Computed values

compound & space group & case & method & remark & result \\
\hline
LaCsS₂ & R3̄m, #166 & (101̄4)-oriented surface & DFT (r2SCAN) & - & ionization potential 4.53 eV \\
HgP2 & P63/mmc & - & hybrid DFT (HSE06) & - & calculated least direct gap 0.51 eV \\
MoSi & P2₁3, #198 & - & r²SCAN with the coupling to phonons & - & Sommerfeld coefficient γ in r2SCAN, with any correction for spin-orbit coupling 5.84 mJ/(mol K²) \\
TiV2O4 & Fd-3m & - & r²SCAN+U & without scattering by spins & lattice thermal conductivity along a at 300 K by the Boltzmann equation in r2SCAN+U 29.79 W/(m K); lattice thermal conductivity along b at 300 K by the Boltzmann equation in r2SCAN+U 29.79 W/(m K); lattice thermal conductivity along c at 300 K by the Boltzmann equation in r2SCAN+U 29.79 W/(m K); lattice thermal conductivity in its best direction at 300 K by the Boltzmann equation in r2SCAN+U 29.79 W/(m K); mean lattice thermal conductivity with one isotope of each element at 300 K by the Boltzmann equation in r2SCAN+U 29.94 W/(m K) \\
calcite-type InBO₃ & - & temperature: 300 & Boltzmann equation in the hybrid HSE06 & - & mean lattice thermal conductivity at 300 K by the Boltzmann equation in HSE06 15.99 W/(m K); lattice thermal conductivity in its worst direction at 300 K by the Boltzmann equation in HSE06 15.95 W/(m K); ratio of the best direction's lattice thermal conductivity to the worst's at 300 K by the Boltzmann equation in HSE06 1.01; mean width of the phonons, as a share of their frequency, at 300 K by the Boltzmann equation in HSE06 1.11 %; share of the lattice thermal conductivity that is tunnelling between modes at 300 K by the Boltzmann equation in HSE06 1.75 % \\
AlMn₈NbHf₂ & P3m1, #156 & - & r²SCAN+DMFT at 600 K with a fixed double counting, paramagnetic, from the conductivity under 0.5 eV & - & plasma energy of the conductivity under 0.5 eV by DMFT 4.16 eV \\
hexagonal antiperovskite BiBa₃N & - & - & r²SCAN+rVV10 & - & lattice thermal conductivity along a at 300 K by the Boltzmann equation in r2SCAN 0.89 W/(m K); lattice thermal conductivity along b at 300 K by the Boltzmann equation in r2SCAN 0.89 W/(m K); lattice thermal conductivity along c at 300 K by the Boltzmann equation in r2SCAN 2.79 W/(m K); free path beyond which half of the heat is carried at 300 K by the Boltzmann equation in r2SCAN 8.6 nm; mean lattice thermal conductivity with one isotope of each element at 300 K by the Boltzmann equation in r2SCAN 1.53 W/(m K); share of the heat-carrying phonons' scattering that is by four-phonon collisions at 300 K by the Boltzmann equation in r2SCAN 13.9 % \\
Tm₄B₃C₄ & P1̄, #2 & (1 1 1̄)-oriented surface & DFT (r2SCAN) & - & surface energy 1.28 J/m² \\
InScS₃ & I4₁/amd, #141 & - & DD-RSH-CAM with spin-orbit coupling & - & calculated band gap 2.86 eV \\
AlAgSiTe₄ & I4̄, #82 & - & DD-r²SCANH with spin-orbit coupling & - & excess of the least direct gap over the band gap by DD-r2SCANH 0.55 eV \\
Hf₃Y₄O₁₂ & P1̄, #2 & - & DFT (r2SCAN) & - & lattice thermal conductivity in its best direction at 300 K by the Boltzmann equation in r2SCAN 7.71 W/(m K) \\
tetragonal TiCaO₃ & - & (1 0 0)-oriented surface & DFT (r2SCAN) & - & surface energy 1.16 J/m² \\
ZrLa₆O₁₂ & R3̄, #148 & - & r²SCAN, with independent particles & - & film's extinction coefficient k at 248 nm 0.08; film's refractive index n at 248 nm 2.46 \\
AlPd₂ & Pnma, #62 & - & DFT (r2SCAN) & - & resistivity at 300 K of a square wire 8 nm wide in r2SCAN, with any correction for spin-orbit coupling 20.3 μΩ cm; Drude lifetime of the electrons at 300 K in r2SCAN, with any correction for spin-orbit coupling 14.7 fs; phonon-limited resistivity at 77 K by Ziman's formula in r2SCAN, with any correction for spin-orbit coupling 2.20 μΩ cm; plasma energy in r2SCAN 5.05 eV; rise of the phonon-limited resistivity with temperature at 300 K in r2SCAN, with any correction for spin-orbit coupling 0.361 % per K; ratio of the highest to the lowest resistivity by direction in r2SCAN, with any correction for spin-orbit coupling 2.22 \\
Bi₂Ge₃O₉ & P6₃/m, #176 & - & HSE06 with spin-orbit coupling & - & excess of the least direct gap over the band gap by HSE06 with spin-orbit coupling 0.00 eV; narrowing of HSE06's band gap by spin-orbit coupling 0.16 eV \\
monoclinic MnSb₂S₄ & C2/m, #12 & - & r²SCAN+rVV10 & - & shear modulus 12 GPa; Young's modulus 31 GPa \\
TlCd₃Sr₄ & I4/mmm, #139 & - & DFT (PBEsol) & - & resistivity at 300 K 32.6 μΩ cm \\
Ti₂AsTe₂ & R3̄m, #166 & - & DFT (r2SCAN) & - & shear modulus 20 GPa; Young's modulus 51 GPa \\
Ag2MgGeO4 & Pc & - & hybrid DFT (HSE06) & - & calculated least direct gap 2.31 eV \\
Ru₃Sr₂O₁₀ & C2, #5 & - & hybrid DFT (HSE06) & - & calculated band gap 1.76 eV \\
AlAu₃Na₄ & I4/mcm, #140 & - & DFT (r2SCAN) & - & shear modulus 15 GPa; Young's modulus 40 GPa \\
SnCa₂O₄ & Pbam, #55 & - & r²SCANh & - & energy of formation -2.73 eV per atom \\
V₆SnO₁₂ & R3̄, #148 & - & DFT (r2SCAN) & - & density 5.39 g/cm³; energy above competing phases 69 meV/atom; cohesive energy 5.92 eV/atom; states at Fermi level 0.34 per eV per atom \\
Hf₃Te & Pm3̄m, #221 & - & r²SCAN, from the Fermi surface & - & mean plasma frequency 4.66 eV \\